{"compound": "Fe", "space_group": "Im-3m", "system": "cleavage through a sheet of interstitial H in the (100) plane, 3.22 H per nm² or 1 per 4 primitive cells of the plane, neutral cell, cut between atomic planes 1.39 Å apart", "method": "RPBE on rescaled PBEsol geometries", "change in relaxed work of separation per H atom (bulk-to-surface segregation energy, negative if embrittling) [eV]": -0.47, "relaxed (W_sep − W_sep,pure)/W_sep,pure [%]": -5.2}